{"compound": "Cs2LiTlBr5", "space_group": "Cmc2_1, orthorhombic", "method": "r2SCAN+rVV10", "nearest-neighbour Li–Br distance [Å]": 2.41, "nearest-neighbour Tl–Br distance [Å]": 2.77, "nearest-neighbour Cs–Br distance [Å]": 3.54}
{"compound": "TaBTe", "space_group": "R-3m, rhombohedral", "method": "r2SCAN+rVV10", "shortest B–B bond length [Å]": 1.92, "nearest-neighbour Ta–B distance [Å]": 2.42, "nearest-neighbour Ta–Te distance [Å]": 2.79}
{"compound": "Pd8Bi2Te", "space_group": "C2/m, monoclinic", "method": "r²SCAN", "nearest-neighbour Pd–Te distance [Å]": 2.66, "nearest-neighbour Pd–Bi distance [Å]": 2.73}
{"compound": "TlUBr4", "space_group": "C2/c, monoclinic", "method": "r2SCAN+U", "nearest-neighbour U–Br distance [Å]": 3.03, "nearest-neighbour Tl–Br distance [Å]": 3.38}
{"compound": "ScCo6As4", "space_group": "P-6m2, hexagonal", "method": "r²SCAN", "nearest-neighbour Co–As distance [Å]": 2.27, "nearest-neighbour Sc–As distance [Å]": 2.81}
{"compound": "RbCaZnBr5", "space_group": "C2/c, monoclinic", "method": "r2SCAN+rVV10", "nearest-neighbour Zn–Br distance [Å]": 2.41, "nearest-neighbour Ca–Br distance [Å]": 2.75, "nearest-neighbour Rb–Br distance [Å]": 3.30}
{"compound": "Zr5Al3C", "space_group": "P6_3/mcm, hexagonal", "method": "r²SCAN", "nearest-neighbour Zr–C distance [Å]": 2.33, "shortest Zr–Zr bond length [Å]": 2.82, "nearest-neighbour Zr–Al distance [Å]": 2.89}
{"compound": "SrZnGaGe2", "space_group": "I-4m2", "method": "r²SCAN", "shortest Ge–Ge bond length [Å]": 2.55, "nearest-neighbour Ga–Ge distance [Å]": 2.61, "nearest-neighbour Zn–Ge distance [Å]": 2.61, "nearest-neighbour Sr–Zn distance [Å]": 3.41}
{"compound": "Mg2MnTi2S6", "space_group": "C2/m", "method": "r²SCAN", "nearest-neighbour Ti–S distance [Å]": 2.46, "nearest-neighbour Mn–S distance [Å]": 2.53, "nearest-neighbour Mg–S distance [Å]": 2.55}
{"compound": "Fe2Sb", "space_group": "P4/nmm", "method": "r²SCAN", "shortest Fe–Fe bond length [Å]": 2.48, "nearest-neighbour Fe–Sb distance [Å]": 2.70}
{"compound": "PtSiP", "space_group": "Pbca, orthorhombic", "method": "r²SCAN", "nearest-neighbour Si–P distance [Å]": 2.27, "nearest-neighbour Pt–Si distance [Å]": 2.38}
{"compound": "Ta3Nb2B6", "space_group": "Cmmm, orthorhombic", "method": "r²SCAN", "shortest B–B bond length [Å]": 1.80, "nearest-neighbour Nb–B distance [Å]": 2.37, "nearest-neighbour Ta–B distance [Å]": 2.39}